ordered In0.125Ga0.75Al0.125Sb [P1], V(Ga) (q = 0) defect (site 5 of 6), 32-atom supercell, elemental reference states / PBEsol (remark: doubtful) / formation energy: 1.99 eV
AuPd2SbSn [P3m1], V(Sb) (q = 0) defect, 30-atom supercell, elemental reference states / r2SCAN+SOC (remark: doubtful: it includes the strain energy of another functional's geometry) / formation energy: 1.12 eV